isolated W adatom on Cu(110) under 3% biaxial tensile strain
functional: transition-state theory on RPBE with r²SCAN+rVV10's prefactor
remark: not checked against measurements; the adatom is metastable, as it's lower once it enters or rearranges the surface; functionals disagree on its spin; the prefactor is assumed, and may be tenfold off
rate per path of exchange with a surface atom (25 °C): 5.3e+10 s⁻¹

a single Ir adatom on Mg(0001)
functional: transition-state theory on PBEsol
remark: the same calculation in r2SCAN+rVV10 missed its lab check on barriers; the adatom is metastable, as it's lower once it enters or rearranges the surface; the prefactor is assumed, and may be tenfold off; only a scale, as the barrier is under 3 kT
rate per path of exchange with a surface atom (25 °C): 4.6e+11 s⁻¹
rate per path of exchange with a surface atom (100 °C): 9.7e+11 s⁻¹
rate per path of exchange with a surface atom (250 °C): 2.5e+12 s⁻¹
rate per path of exchange with a surface atom (400 °C): 4.4e+12 s⁻¹

one adsorbed Ir atom on an Ag(100) substrate
functional: transition-state theory on RPBE with r²SCAN+rVV10's prefactor
remark: the same calculation in r2SCAN+rVV10 missed its lab check on barriers; functionals disagree on its spin; the prefactor is assumed, and may be tenfold off
rate per path of exchange with a surface atom (25 °C): 4e+07 s⁻¹
rate per path of exchange with a surface atom (100 °C): 3.9e+08 s⁻¹
rate per path of exchange with a surface atom (250 °C): 5.2e+09 s⁻¹
rate per path of exchange with a surface atom (400 °C): 2.2e+10 s⁻¹

one Al adatom on Al(111) with substitutional Pb at x = 0.25 in the first atomic layer
functional: transition-state theory on RPBE
remark: not checked against measurements; a lower route may have been missed; the adatom is metastable, as it's lower once it enters or rearranges the surface; the added element's arrangement is assumed; the prefactor is assumed, and may be tenfold off
rate per path of exchange with a surface atom (25 °C): 9300 s⁻¹
rate per path of exchange with a surface atom (100 °C): 690000 s⁻¹
rate per path of exchange with a surface atom (250 °C): 1e+08 s⁻¹
rate per path of exchange with a surface atom (400 °C): 1.7e+09 s⁻¹

one adsorbed Ge atom on an Mo(211) substrate
functional: transition-state theory on r²SCAN+rVV10
remark: this method missed its lab check on barriers; the slab's magnetism may be an artefact; the prefactor is assumed, and may be tenfold off
rate per path of exchange with a surface atom (25 °C): 1.5e-18 s⁻¹
rate per path of exchange with a surface atom (100 °C): 1.8e-12 s⁻¹
rate per path of exchange with a surface atom (250 °C): 1.5e-05 s⁻¹
rate per path of exchange with a surface atom (400 °C): 0.10 s⁻¹

one adsorbed Nb atom on an Au(111) substrate
functional: transition-state theory on PBEsol with r²SCAN+rVV10's prefactor
remark: the same calculation in r2SCAN+rVV10 missed its lab check on barriers; the adatom is metastable, as it's lower once it enters or rearranges the surface; the prefactor is assumed, and may be tenfold off
rate per path of exchange with a surface atom (25 °C): 7.5e+06 s⁻¹
rate per path of exchange with a surface atom (100 °C): 1e+08 s⁻¹
rate per path of exchange with a surface atom (250 °C): 2e+09 s⁻¹
rate per path of exchange with a surface atom (400 °C): 1.1e+10 s⁻¹

isolated Cu adatom on 2 ML of pseudomorphic Cu on Pt(111)
functional: transition-state theory on r²SCAN+rVV10 with PBEsol's prefactor
remark: not checked against measurements; it's partly embedded in the top layer; the slab's magnetism may be an artefact; the added element's arrangement is assumed; the prefactor is assumed, and may be tenfold off
rate per path of exchange with a surface atom (25 °C): 1.3e+11 s⁻¹

isolated W adatom on Ti(0001) under 3% biaxial tensile strain
functional: transition-state theory on r²SCAN+rVV10
remark: not checked against measurements; functionals disagree on its spin; the prefactor is assumed, and may be tenfold off
rate per path of exchange with a surface atom (25 °C): 26000 s⁻¹
rate per path of exchange with a surface atom (100 °C): 1.6e+06 s⁻¹
rate per path of exchange with a surface atom (250 °C): 1.8e+08 s⁻¹
rate per path of exchange with a surface atom (400 °C): 2.7e+09 s⁻¹

one adsorbed Ga atom on an Fe(100) substrate
functional: transition-state theory on RPBE
remark: the same calculation in r2SCAN+rVV10 missed its lab check on barriers; the prefactor is assumed, and may be tenfold off
rate per path of exchange with a surface atom (25 °C): 33 s⁻¹
rate per path of exchange with a surface atom (100 °C): 5700 s⁻¹
rate per path of exchange with a surface atom (250 °C): 2e+06 s⁻¹
rate per path of exchange with a surface atom (400 °C): 5.2e+07 s⁻¹

one adsorbed Re atom on an Pd(111) substrate
functional: transition-state theory on RPBE with PBEsol's prefactor
remark: the same calculation in r2SCAN+rVV10 missed its lab check on barriers; functionals disagree on its spin; the slab's magnetism may be an artefact; the prefactor is assumed, and may be tenfold off
rate per path of exchange with a surface atom (25 °C): 30000 s⁻¹
rate per path of exchange with a surface atom (100 °C): 1.3e+06 s⁻¹
rate per path of exchange with a surface atom (250 °C): 9e+07 s⁻¹
rate per path of exchange with a surface atom (400 °C): 9.5e+08 s⁻¹

one adsorbed Os atom on an W(100) substrate
functional: transition-state theory on r²SCAN+rVV10
remark: this method missed its lab check on barriers; the slab's magnetism may be an artefact; the prefactor is assumed, and may be tenfold off
rate per path of exchange with a surface atom (25 °C): 4.4e-19 s⁻¹
rate per path of exchange with a surface atom (100 °C): 6.3e-13 s⁻¹
rate per path of exchange with a surface atom (250 °C): 6.7e-06 s⁻¹
rate per path of exchange with a surface atom (400 °C): 0.052 s⁻¹